β-Si3N4 (P63/m), Ti on Si's site next to interstitial H, charge -1, Cs symmetry, local vibrational mode: the 3rd highest of 8; PBEsol at r2SCAN's lattice; harmonic wavenumber: 1340 cm⁻¹
gas-phase dissociative electron attachment e⁻ + Ca(allyl)2 → Ca(allyl)⁻ + allyl; r2SCAN-D4//ωB97X-D3(BJ) (remark: not checked against measurements); E_th (thermochemical, 0 K): 1.76 eV
Cl_O defect in a-In-Zn-O (In/Zn = 1/3), at an O site originally bonded to Zn at 1.92 Å, Zn at 1.96 Å, Zn at 1.99 Å, Zn at 2.02 Å, Fermi level at the conduction band minimum, against ½Cl2 and ½O2; HSE06 (remark: a learned potential made the glass; not checked against measurements; one site in one model; includes a lasting rearrangement of the glass); formation energy in charge state +1: 0.53 eV
Ca + Ni system (two neutral atoms in free space), lowest electronic state found, head-on collision, by centre-of-mass energy; scalar-relativistic r2SCAN (remark: not checked against measurements); internuclear separation at closest approach for E = 1 eV: 1.563 Å; internuclear separation at closest approach for E = 3 eV: 1.477 Å; internuclear separation at closest approach for E = 10 eV: 1.322 Å; internuclear separation at closest approach for E = 30 eV: 1.137 Å; internuclear separation at closest approach for E = 100 eV: 0.901 Å; internuclear separation at closest approach for E = 300 eV: 0.697 Å
orthorhombic MoN (Pnma); r2SCAN+rVV10 on rescaled r2SCAN geometries; formation energy: -0.58 eV/atom [lab value: MoN (phase not stated): formation enthalpy = -17 kcal/mol, or -0.369 eV/atom]
gas-phase ion-pair formation e⁻ + Si(O)HMe → Si(O)H⁺ (rearranged) + CH3⁻ + e⁻; ωB97M-V//ωB97X-D3(BJ) (remark: not checked against measurements); E_th (thermochemical, 0 K): 9.58 eV
clean Si(111)-2×2 with adatoms, band of the scissor of BH2 bonded to Si (one mode per cell) at the reacting site after the step BH3(g) → BH2* + H* (at an adatom and the nearest rest atom (bare Si and bare Si)), 1.5 nm² cell; PBEsol (remark: not checked against measurements; the product may have lower forms); infrared intensity per cell for polarization perpendicular to the surface: 2.5 km/mol
AlCpCl adsorbed on Al/Ir-terminated IrAl(110); optB88-vdW//rev-vdW-DF2 (remark: the same calculation in rev-vdW-DF2 missed its lab check); energy of formation from Al(s), CH4(g), HCl(g) and H2(g): 1.63 eV
amorphous In-Ga oxide (In:Ga = 3:1), O atom (neighbours Ga at 1.84 Å (which has 4 O), In at 2.09 Å (6 O), In at 2.13 Å (5 O); 2.52 Å from the defect) at an O vacancy holding one H (charge +1; as H on metal; the missing O was bonded to 1 In and 2 Ga; nearest metals Ga at 1.7 Å, In at 2.2 Å, Ga at 2.4 Å, Ga at 2.7 Å and Ga at 3.5 Å); LAK ΔSCF on r2SCAN geometries (remark: not checked against measurements; a learned potential made the glass; without the cell's charged background, about 0.2 eV higher per unit of positive charge); O 1s binding energy relative to the average for oxygen in the defect-free film: -0.57 eV
Ru adatom on freestanding h-BN monolayer with one B vacancy and 3 O substituents on its rim; rev-vdW-DF2 on r2SCAN+rVV10 geometries (remark: not checked against measurements; assumes that the spin changes freely); penetration barrier through the sheet from the landing site: 1.88 eV
amorphous InGaZnO4 with 6.9 OH per nm², reaction O-H* + SiCl4 → O-SiCl3* + HCl (first ligand exchange), 1.16 nm² cell; r2SCAN+rVV10 (remark: this method missed its lab check on barriers; a higher saddle may lie on the way; one patch of a glass that a learned potential made); E_a (from the adsorbed state): 0.64 eV; ΔE_TS (vs. separated reactants): -0.60 eV; transition-state energy relative to the adsorbed products: 0.64 eV; overall barrier height including desorption, max(E_j − E_i) over all states i and later states j: 0.64 eV
RhSi (P213), free-standing 0.59 nm diameter [110] nanowire, 14 atoms per repeat, as Rh7Si7; r2SCAN (remark: not checked against measurements); per-atom excess energy E_exc vs. bulk (0 K): 1.151 eV/atom; excess energy per unit nominal surface area at 0 K: 2.11 J/m2